Computed values

Task: estimate the r²SCAN result for one P atom captured by the Si monovacancy in RhSi in Pnma (P next to 6 Rh and 2 Si).
Answer: lowest of the three local vibrational mode energies of P (host atoms fixed) 35 meV, ħω_2 of P in the frozen host (ω1 ≤ ω2 ≤ ω3) 40 meV and highest vibrational mode energy ħω of P (host atoms fixed) 43 meV

Q: What does r²SCAN give for interstitial P in Mo3Si in Pm-3n (another low site, P next to 5 Mo and 2 Si, host Mo displaced off the lattice sites, 1.22 Å from the nearest ideal Mo site)?
A: The lowest of the three local vibrational mode energies of P (host atoms fixed) is 26 meV, the ħω_2 of P in the frozen host (ω1 ≤ ω2 ≤ ω3) is 43 meV and the highest vibrational mode energy ħω of P (host atoms fixed) is 73 meV.